DFT results

* reaction Ru(PhEt)(chd)* → Ru(chd)* + PhEt* on Ru(0001) precovered with 10.1 H per nm², 1.59 nm² cell, PhEt: ethylbenzene, chd: 1,3-cyclohexadiene: RPBE//rev-vdW-DF2 (remark: the search may have missed a lower arrangement of the layer; the path may rise further; any barrier to entering the layer is left out; only an estimate, as no saddle converged) transition-state energy referenced to the vapour-phase reactant 2.28 eV
* surface step SiH3OC(CH3)(CHC(CH3)(O))* → SiH2OC(CH3)(CHC(CH3)(O))* + H* on the Mo(321) surface: rev-vdW-DF2 (remark: this method missed its lab check; it probably has a faster way to split) transition-state energy referenced to the vapour-phase reactant -4.04 eV